Computed values

Formula & Space group & System & Method & Remark & Result \\
\hline
InMe3 adsorbed on bare Si(100), with buckled dimers (p(2×2)) & - & molecular adsorbate, areal density 0.85 nm⁻² & ωB97M-V//r2SCAN+rVV10 & the same calculation in r2SCAN+rVV10 missed its lab check; at best metastable, as a reacted form is lower in r2SCAN+rVV10 & adsorption energy, defined as E(adsorbate/surface) − E(surface) − E(free adsorbate) -0.67 eV \\
Co + Nb system (two neutral atoms in free space) & - & spin treatment: unrestricted, state: lowest found & scalar-relativistic CCSD(T) & unlike r2SCAN's & net unpaired electron count at an internuclear distance of 1.1 Å 2 \\
Co(CO) adsorbed on Si-terminated CoSi2(111) precovered with 2.7 Co per nm² & - & 1.12 nm² cell & rev-vdW-DF2 & - & net adsorbate charge (Bader partitioning of the electron density) -0.34 e; ΔΦ (after minus before adsorption) 0.26 eV; top harmonic vibrational frequency of the adsorbed species 1982 cm^-1 \\
Co solute atom in the [001]-tilt Σ5 (310) symmetric grain boundary of bcc Nb & - & one solute per 0.86 nm² of GB, occupying the most loosely packed Nb site & r²SCAN & this method missed its lab check; the two sides sheared, so it depends on the coverage & solute segregation energy, referenced to a substitutional site in bulk Nb (negative values favour segregation) -0.24 eV \\
the gas-phase ion-pair formation e⁻ + InF(OH) → InF⁺ + OH⁻ + e⁻ & - & - & B2GP-PLYP-D3(BJ)//ωB97X-D3(BJ) & not checked against measurements & 0 K thermochemical threshold energy 9.75 eV \\
second transition state in the aqueous cleavage of the Si-N bond of Si(OH)3-N(SiH3)2 (a cluster model of silicon nitride) by water (helped by ethylenediamine) & - & 3 further explicit waters, etchant at 1 mol/L, associative path; at this point: H transfer & B3LYP-D4/C-PCM & - & Si(central)–N(leaving) bond length 1.988 Å; magnitude of the unstable-mode frequency 1125 cm^-1 \\
Al₃Pd₂ & P3̄m1, trigonal & vacancies created by randomly removing Al atoms, Al-site fraction 10%, overall site fraction 6.0/100 & PBEsol & - & d_min(Pd–Pd) 2.78 Å; d_min(Pd–Al) 2.45 Å; d_min(Al–Al) 2.79 Å \\
gas-phase dissociation Ni(EtCp)⁻ → Ni⁻ + EtCp & - & - & ωB97M-V//ωB97X-D3(BJ) & not checked against measurements; a ground state's spin is unsure & energy change on dissociation at 0 K 2.33 eV \\